Calculated properties

Compound  Space group  Functional  Result
Y₂RuZn₃  R-3m, #166  DFT (r2SCAN)  ratio of absorption cross-section to particle volume for a small sphere suspended in water at wavelengths of 400 to 700 nm 16 μm²/μm³; ratio of absorption cross-section to particle volume for a small sphere suspended in water at wavelengths of 700 to 1350 nm 6.0 μm²/μm³
K₃CoBr₆  P2₁/c, #14  r²SCAN+U+rVV10  distance between the nearest cobalt and bromine atoms 2.53 angstrom; distance between the nearest potassium and bromine atoms 3.14 angstrom
Li₂ReCl₆  R-3, #148  r²SCAN+rVV10  ΔE_hull 0.0 meV/atom; cohesive energy 3.61 eV/atom; density 3.59 g/cm^3; formation energy per atom including spin-orbit coupling -1.477 eV/atom
Cu₅CdBr₁₂  C2/m, #12  r²SCAN+U+rVV10  distance between the nearest copper and bromine atoms 2.43 angstrom; distance between the nearest cadmium and bromine atoms 2.66 angstrom
CdCoP2O7  P1  r²SCAN+U  largest on-site spin moment (sphere-integrated) 2.65 Bohr magnetons
BaPdAg₂Ga₄  R-3m, #166  DFT (r2SCAN)  ρ × λ (worst axis) 57.6 ×10⁻¹⁶ Ω m²
ScPd5  P-62m  DFT (r2SCAN)  Sc 3d partial density of states at the Fermi level per eV per Sc atom 0.17; Pd 4d partial density of states at the Fermi level per eV per Pd atom 0.31
Sc₃Rh₅Si₂  P4/mbm, #127  DFT (r2SCAN)  average net Bader charge per Sc atom 1.64 e; average net Bader charge per Rh atom -1.27 e; average net Bader charge per Si atom 0.72 e